Simulation summary

bare (0001) face of ruthenium, reaction NiCp2 → Ni(C5H5)* + C5H5* (NiCp2 = bis(cyclopentadienyl)nickel), surface cell area 1.01 nm² | r2SCAN+rVV10 (remark: crowded by its periodic images) | Bader charge of the reacting Ru atom at the transition state 0.07 e | Bader charge of the reacting Ni atom at the transition state 0.26 e